First-principles data

rev-vdW-DF2 run on α-cristobalite SiO2(101) with 4.9 single silanols per nm², band of the C-O stretch of O bonded to C and Hf (mixed with the rock of CH3 bonded to C; the lower in wavenumber of 2 such; 2 modes per cell) at the reacting site after the step O-H* + Hf(OiPr)4 → O-Hf(OiPr)3* + iPrOH, 1.6 nm² cell (remark: such values missed their lab check in r2SCAN+rVV10; the product may have lower forms) finished: intensity-weighted mean harmonic frequency = 974 cm^-1
rev-vdW-DF2 run on (0001)-oriented β-Si₃N₄ with 6.0 NH₂ and 6.0 NH surface species per nm², band of the bend of CH bonded to two C (the 3rd highest in wavenumber of 9 such; 2 modes per cell) at the reacting site after the step N-H* + SiPh(OMe)3 → N-SiPh(OMe)2* + MeOH, supercell cross-section 1.5 nm² (remark: such values missed their lab check in r2SCAN+rVV10; the product may have lower forms) finished: intensity-weighted mean harmonic frequency = 1172 cm^-1